{"formula": "diamond cubic Si", "sg": "Fd-3m", "case": "interstitial Zn, charge +1, spin 1/2, about Td symmetry, nucleus: Si with 4 Si at 2.35 to 2.36 Å, 4.83 Å from the atom with the most spin, mean of 4 alike", "xc": "r2SCAN on HSE06 geometries", "remark": "probably depends on the cell's size", "spin-up minus spin-down electron count in the atom's Voronoi cell [electrons]": 0.046}
{"formula": "baddeleyite-type hafnium oxide", "case": "Hf-site Fe (Fe_Hf), charge -2, spin 2, about C1 symmetry, nucleus: Fe with 6 O at 2.09 to 2.32 Å, part of the defect and with the most spin", "xc": "r2SCAN on HSE06 geometries", "spin-up minus spin-down electron count in the atom's Voronoi cell [electrons]": 3.692}
{"formula": "β-silicon nitride", "case": "Ta interstitial (Ta_i), charge -2, spin 1/2, about C1 symmetry, nucleus: Si with 4 N at 1.80 to 1.95 Å and 1 Ta at 2.46 Å, 2.46 Å from the atom with the most spin", "xc": "r2SCAN on HSE06 geometries", "remark": "a lower, rearranged state exists", "spin-up minus spin-down electron count in the atom's Voronoi cell [electrons]": 0.009}
{"formula": "4H-silicon carbide", "sg": "No. 186", "case": "H–H defect pair (H_i–H_i), 4H polytype, charge -1, spin 1/2, about C1 symmetry, nucleus: Si with 1 H at 1.81 Å and 4 C at 1.89 to 1.94 Å, 3.88 Å from the atom with the most spin", "xc": "HSE06", "remark": "this charge is never the stable one", "spin-up minus spin-down electron count in the atom's Voronoi cell [electrons]": 0.026, "atomic s spin population ρs (PAW sphere) [electrons]": 0.007, "local p-channel spin population (PAW-sphere projection) [electrons]": 0.013, "d contribution to the site's PAW-sphere spin magnetisation [electrons]": 0.002}
{"formula": "α-quartz silica", "case": "C–O defect pair (C_Si–O_i), charge +1, spin 1/2, about C1 symmetry, nucleus: Si with 4 O at 1.61 Å, 3.2 Å from the atom with the most spin", "xc": "HSE06", "spin-up minus spin-down electron count in the atom's Voronoi cell [electrons]": 0.000}
{"formula": "HfZrO4", "sg": "Pc", "case": "interstitial O, polar orthorhombic phase, Hf and Zr in alternate (001) planes, charge -1, spin 1/2, about C1 symmetry, nucleus: Hf with 8 O at 2.05 to 2.33 Å, 4.32 Å from the atom with the most spin", "xc": "PBEsol on HSE06 geometries", "remark": "this charge is never the stable one", "spin-up minus spin-down electron count in the atom's Voronoi cell [electrons]": 0.021}